Calculated properties

BaBr2·H2O in Pnma; r2SCAN; gap slope with pressure: 122 meV/GPa; calculated gap slope with log volume: -3.20 eV; calculated least direct gap slope with log volume: -3.20 eV; hydrostatic bulk modulus: 26.1 GPa
BaPdAs in P63/mmc; r²SCAN+rVV10; interband ε2 (3 eV): 4.9; interband ε2 (5 eV): 6.0
ordered Ba0.5Sr0.5RhGe in P4mm; r²SCAN+rVV10; calculated band gap: 0.00 eV
Ga2Ir in Cmcm; r2SCAN; permittivity at 633 nm (ε1): 11; permittivity at 633 nm (ε2): 12
C7H17Cl2F3N2O4Pt in P-1; r²SCAN+rVV10; energy above hull: 245 meV/atom; cohesive energy: 4.12 eV/atom; density: 2.50 g/cm³; formation energy with spin-orbit coupling: -0.618 eV/atom
LaGd2Mg3CdIn2 in Amm2; r2SCAN; mean Bader basin volume (La): 26.3 Å³; mean Bader basin volume (Gd): 22.6 Å³; mean Bader basin volume (Mg): 10.1 Å³; mean Bader basin volume (Cd): 49.2 Å³; mean Bader basin volume (In): 44.6 Å³
BiSc2As in P6_3/mmc; r2SCAN; interband ε2 (0.5 eV): 11; interband ε2 (0.75 eV): 16; interband ε2 (1 eV): 15; interband ε2 (1.25 eV): 11; interband ε2 (1.5 eV): 11; interband ε2 (2 eV): 14
Sr2Pt3CuAl4 in P-4m2; r2SCAN; calculated band gap with spin-orbit coupling: 0.00 eV
CuIrNiSr in R3m; r2SCAN; unscreened plasma energy of free electrons: 3.15 eV; least unscreened plasma energy over polarisations: 1.75 eV; lowest plasmon: 7.19 eV; sunlight absorbed by an opaque piece: 49 %; daylight through a 10 nm film: 24 %; width of hyperbolic range: 0.00 eV
GaMn3Hf2 in P6_3/mmc; r2SCAN; nearest neighbours (Mn–Mn): 2.56 Å; nearest neighbours (Mn–Ga): 2.58 Å; nearest neighbours (Hf–Mn): 2.92 Å
ordered LaMg0.5Zn1.5Pd2 in P-4m2; r2SCAN; reflectance (450 nm): 48 %; reflectance (550 nm): 54 %; reflectance (633 nm): 63 %; reflectance (650 nm): 65 %
K2SmMoO8P in Ibca; r2SCAN; electron mass (along a): 3.2 m_e; electron mass (along c): 9.5 m_e; electron mass (along b): 30 m_e
YTl2P2S7 in C2/c; r²SCAN+rVV10; electrons per atom (filled shells, Tl 6s): 2.0; band centre from the valence band top (filled shells, Tl 6s): -3.70 eV; electrons per atom (filled shells, Tl 6p): 0.8; electrons per atom (filled shells, Y 4d): 1.7; electrons per atom (filled shells, P 3p): 2.9; electrons per atom (filled shells, S 3p): 4.6
Ga3V13 in Amm2; r2SCAN; mean Bader charge (V): 0.24 e; mean Bader charge (Ga): -1.06 e
Bi2Rh3S2 in I2_13; r2SCAN; states at Fermi level with spin-orbit coupling: 0.72 per eV per atom
SnGa12Mg3 in P4/mmm; r2SCAN; volume: 18.5 Å³/atom